DFT results

hexagonal La4MnSi3O13 (space group P63) | r²SCAN+U | E_hull 0.0 meV/atom | density 5.34 g/cm3
tetragonal Mg-Zr-Cu compound MgZr2Cu2 (space group P42/mnm) | r2SCAN | μ_Cu 0.05 μ_B
triclinic Er-Pt-Al compound Er4Pt9Al24 (space group P-1) | r2SCAN | 44 component of the elastic stiffness tensor in Voigt notation 82.2 GPa | 55 component of the elastic stiffness tensor in Voigt notation 81.7 GPa | 66 component of the elastic stiffness tensor in Voigt notation 86.2 GPa | 14 component of the elastic stiffness tensor in Voigt notation 1.5 GPa | 15 component of the elastic stiffness tensor in Voigt notation -0.2 GPa | 16 component of the elastic stiffness tensor in Voigt notation 1.1 GPa
hexagonal Hf2Co3Si (hafnium cobalt silicide) (space group P63/mmc) | r2SCAN | density of states at the Fermi level 0.73 per eV per atom
tetragonal Mg-Pd-Zn compound MgPd2Zn (space group P4/mmm) | r2SCAN | Pd 4d PDOS at EF (states/eV/Pd atom) 0.10 | Zn 3d PDOS at EF (states/eV/Zn atom) 0.006
CoNi2Cu2 (space group P-3m1) | r2SCAN | d ln μ/d ln V of the magnetic moment μ 0.58 | bulk modulus 195 GPa
tetragonal Y2Co5GaB2 (yttrium cobalt gallium boride) (space group P4/mbm) | r2SCAN | shortest Co–B bond length 2.10 angstrom | shortest Y–B bond length 2.60 angstrom | shortest Co–Ga bond length 2.62 angstrom
orthorhombic NiAlS2 (nickel aluminum sulfide) (space group I212121) | HSE06 | calculated energy band gap 1.65 eV
monoclinic Zr-Co-Ga compound Zr2CoGa3 (space group Cm) | r2SCAN | ρλ along the worst axis 46.0 ×10⁻¹⁶ Ω m²
orthorhombic Zr-Rh-Ag compound Zr4RhAg (space group Cmmm) | r2SCAN | real relative permittivity (n² − k²) at 633 nm -4.7 | absorptive part ε2 of the complex permittivity for 633 nm light 29
K2Y4Cu4S9 (space group C2/m) | r²SCAN shifted to the HSE06 gap | static refractive index n(0) 2.46 | ε∞ 6.04 | 589 nm refractive index 2.66 | Δn (long-wavelength limit) 0.108 | birefringence at 589 nm 0.173 | E_onset (direct absorption, α = 1/μm) 2.90 eV
monoclinic Cs2MgZn2S4 (cesium magnesium zinc sulfide) (space group C2/m) | r²SCAN+rVV10 | hole mass along an axis tilted 21° from [10−1] 0.64 m_e | hole mass along an axis tilted 16° from [101] 2.3 m_e | effective mass of holes in the b direction 3.7 m_e
NdFeO3 (space group Pnma) | HSE06 (remark: 4f moments left out) | max abs(m) in Fe atomic spheres 3.98 μ_B; vs measured: ordered moment 4.57 μB (orthorhombic perovskite, powder, for Fe, neutron diffraction)
orthorhombic BaIn2PaCl8 (barium indium protactinium chloride) (space group Pmmm) | HSE06 | calculated Eg (direct) 2.76 eV
monoclinic Pd-Cu-In compound Pd3Cu2In2 (space group C2/m) | r2SCAN | imaginary part of the dielectric constant due to interband transitions at 0.5 eV 37 | imaginary part of the dielectric constant due to interband transitions at 0.75 eV 14 | imaginary part of the dielectric constant due to interband transitions at 1 eV 13 | imaginary part of the dielectric constant due to interband transitions at 1.25 eV 14 | imaginary part of the dielectric constant due to interband transitions at 1.5 eV 8.7 | imaginary part of the dielectric constant due to interband transitions at 2 eV 8.5
tetragonal BaCo4B4 (barium cobalt boride) (space group P42/n) | r2SCAN | modulus of rigidity 94.8 GPa | Young's modulus E 242 GPa | Poisson ratio 0.28 | density 6.95 g/cm3 | bulk modulus 177 GPa | universal anisotropy 0.45